{"compound": "iridium boride (IrB)", "space_group": "P6_3/mmc, no. 194", "method": "r2SCAN", "lowest optical phonon at the zone centre (negative if imaginary) [cm⁻¹]": 159.6}
{"compound": "Sc-Ru-Rh compound Sc3Ru2Rh", "space_group": "P-3m1, no. 164", "method": "PET-OMAD-S (machine-learned potential)", "transverse speed of sound in a polycrystal [km/s]": 2.793, "elastic Debye temperature [K]": 369.9}
{"compound": "CN5V6", "space_group": "Amm2, no. 38", "method": "PET-MAD-S 1.6 (machine-learned potential)", "lowest optical phonon at the zone centre (negative if imaginary) [cm⁻¹]": 152.0}
{"compound": "Ge2Pb3Se2Te3", "space_group": "R3m, no. 160", "method": "BLYP", "mean electron effective mass [m_e]": 0.21}
{"compound": "Sc-Au-Sn compound Sc3Au2Sn3", "space_group": "P-62m, no. 189", "method": "MS2", "density of states within about 0.2 eV of the Fermi level [states/eV per atom]": 0.540}
{"compound": "hafnium titanium gallium antimonide (HfTiGa2Sb2)", "space_group": "Imma, no. 74", "method": "PET-OMat-S (machine-learned potential)", "transverse speed of sound in a polycrystal [km/s]": 2.072, "elastic Debye temperature [K]": 251.6}
{"compound": "Mo-Cu-Al compound MoCuAl2", "space_group": "P4/mmm, no. 123", "method": "EAM (force field)", "remark": "doubtful: it relaxed to a cell whose proportions differ from the given one's by over 8%; without LO-TO splitting", "highest zone-center phonon frequency [cm-1]": 288}
{"compound": "La2SbTe", "space_group": "R-3m, no. 166", "method": "PBEsol", "lowest optical phonon at the zone centre (negative if imaginary) [cm⁻¹]": 99.21, "resistivity from phonons at 300 K (in the basal plane) [μΩ cm]": 20.90, "resistivity from phonons at 300 K (along c) [μΩ cm]": 19.98, "electron-phonon coupling constant λ": 0.226, "electrons' mean free path at 300 K [nm]": 10.24}
{"compound": "FeAl", "space_group": "Imma", "system": "+3% biaxial strain in the (001) plane, other dimensions held", "method": "HSE06", "remark": "doubtful: it relaxed to a cell whose proportions differ from the given one's by over 8%", "lowest optical phonon at the zone centre (negative if imaginary) [cm⁻¹]": -66.77}
{"compound": "ordered Cd0.5Zn0.5S", "space_group": "Pmn2_1, no. 31", "system": "in the HgZnS2 lattice", "method": "PBEsol", "lowest optical phonon at the zone centre (negative if imaginary) [cm⁻¹]": 49.27}
{"compound": "BrIN2Sr4", "space_group": "R-3m, no. 166", "method": "PBEsol", "lowest optical phonon at the zone centre (negative if imaginary) [cm⁻¹]": 42.88, "mean electronic relative permittivity": 5.423, "long-wavelength refractive index (mean over directions)": 2.329, "birefringence (extraordinary less ordinary index)": -0.033}
{"compound": "potassium sodium niobium oxide (KNaNb2O6)", "space_group": "Pm, no. 6", "method": "MACE-MPA-0 (machine-learned potential)", "remark": "doubtful", "formation energy [eV/atom]": -2.59}